Computed values

| Formula | Case | Functional | Remark | Result |
|---|---|---|---|---|
| β-Si₃N₄(0001) with 6.0 OH/nm² and 6.0 NH/nm² | reaction OH* + Hacac → acac* + H2O (Hacac = acetylacetone (enol)), in-plane cell area 1.50 nm², pressure of the gas 10 Pa | transition-state theory on ωB97M-V//r2SCAN+rVV10 | r2SCAN+rVV10 missed its lab check on sticking probabilities; the slab has a lower form | log10 of the net turnover frequency in s⁻¹ at 150 °C, neglecting competing reactions -18.6; log10 of the net turnover frequency in s⁻¹ at 250 °C, neglecting competing reactions -15.3; log10 of the net turnover frequency in s⁻¹ at 350 °C, neglecting competing reactions -13.1; log10 of the net turnover frequency in s⁻¹ at 450 °C, neglecting competing reactions -11.5 |
| amorphous HfO₂ surface with an OH density of 6.7 nm⁻² | reaction O-H* + GeH4 → O-GeH3* + H2, in-plane cell area 1.19 nm², pressure of the gas 10 Pa | transition-state theory on ωB97M-V//r2SCAN+rVV10 | r2SCAN+rVV10 missed its lab check on sticking probabilities; one patch of a glass that a learned potential made | log10 of the net turnover frequency in s⁻¹ at 150 °C, neglecting competing reactions -13.6; log10 of the net turnover frequency in s⁻¹ at 250 °C, neglecting competing reactions -10.9; log10 of the net turnover frequency in s⁻¹ at 350 °C, neglecting competing reactions -9.1; log10 of the net turnover frequency in s⁻¹ at 450 °C, neglecting competing reactions -7.7 |
| amorphous Al2O3 with 7.2 OH per nm² | reaction SiH3Cl → SiH3* + Cl*, 1.11 nm² cell, gas at 10 Pa | transition-state theory on r2SCAN+rVV10 | this method missed its lab check on sticking probabilities; a lower path may exist; a product has no bond to the surface, and might desorb; includes a surface proton's move; one patch of a glass that a learned potential made; the product can fall back, so it assumes a further step that takes 1 s; the slab has a lower form; with estimated vibrations | log10 of the net turnover frequency in s⁻¹ at 150 °C, neglecting competing reactions -3.9; log10 of the net turnover frequency in s⁻¹ at 250 °C, neglecting competing reactions -4.0; log10 of the net turnover frequency in s⁻¹ at 350 °C, neglecting competing reactions -5.5; log10 of the net turnover frequency in s⁻¹ at 450 °C, neglecting competing reactions -6.6 |
| amorphous SiO2 with 4.1 OH per nm² | reaction O-H* + Hf(NMe2)4 → O-Hf(NMe2)3* + HNMe2 (Hf(NMe2)4 = tetrakis(dimethylamido)hafnium) at a full inhibitor layer of butylphosphonic acid (bound by BuPO3H2 + OH* → PC4H10O3* + H2O; 3.4 per nm²), 1.45 nm² cell, gas at 10 Pa | transition-state theory on rev-vdW-DF2//r2SCAN+rVV10 | not checked against measurements; from a constrained structure, not a true saddle; one patch of a glass that a learned potential made; the final products' energy is unknown; the slab has a lower form; with estimated vibrations | log10 of the net turnover frequency in s⁻¹ at 150 °C, neglecting competing reactions -57.1; log10 of the net turnover frequency in s⁻¹ at 250 °C, neglecting competing reactions -47.3; log10 of the net turnover frequency in s⁻¹ at 350 °C, neglecting competing reactions -40.5 |
| clean W(110) surface | reaction AlMe2(OiPr) → AlC4H10O* + CH3* (AlMe2(OiPr) = isopropoxodimethylaluminium) at a full inhibitor layer of (dimethylamino)trimethylsilane (bound by SiMe3(NMe2) → SiC5H14N* + ½ H2; 2.0 per nm²), less one molecule per cell,, in-plane cell area 1.48 nm², pressure of the gas 10 Pa | transition-state theory on r2SCAN+rVV10 | not checked against measurements; from a constrained structure, not a true saddle; the product can fall back, so it assumes a further step that takes 1 s; with estimated vibrations | log10 of the net turnover frequency in s⁻¹ at 150 °C, neglecting competing reactions 2.2; log10 of the net turnover frequency in s⁻¹ at 250 °C, neglecting competing reactions 1.8; log10 of the net turnover frequency in s⁻¹ at 350 °C, neglecting competing reactions 1.5 |
| bare Ru(0001) | reaction [C2H3O2]* + Ru(dmbd)(CO)3 → [C2H3O2]Ru(dmbd)(CO)2* + CO (Ru(dmbd)(CO)3 = tricarbonyl(2,3-dimethylbutadiene)ruthenium) at a full inhibitor layer of acetic acid (bound by AcOH → C2H3O2* + ½ H2; 7.6 per nm²), 1.57 nm² cell, gas at 10 Pa | transition-state theory on optB88-vdW//r2SCAN+rVV10 | not checked against measurements; an unconfirmed saddle; with estimated vibrations | log10 of the net turnover frequency in s⁻¹ at 150 °C, neglecting competing reactions -24.1; log10 of the net turnover frequency in s⁻¹ at 250 °C, neglecting competing reactions -20.0; log10 of the net turnover frequency in s⁻¹ at 350 °C, neglecting competing reactions -17.3 |